Computed values

At the r2SCAN+rVV10 level, MgSe2(100) with a cubic TaN(100) overlayer shows a shortest nearest-neighbor distance across the interface of 2.66 Å and a dipole potential step across the interface of -2.19 eV. At the r2SCAN+rVV10 level, P4/mbm YB4(100) on P-3m1 SrMg2Sb2(0001) shows a shortest nearest-neighbor distance across the interface of 2.27 Å and a dipole potential step across the interface of 0.20 eV. According to r2SCAN+rVV10, RbDyO2(10-14) with a VB(111) overlayer has a shortest nearest-neighbor distance across the interface of 1.91 Å and a dipole potential step across the interface of 3.88 eV. At the r2SCAN+rVV10 level, monoclinic HfO2(10-1) with a Pt(100) overlayer shows a shortest nearest-neighbor distance across the interface of 1.97 Å and a dipole potential step across the interface of 0.86 eV.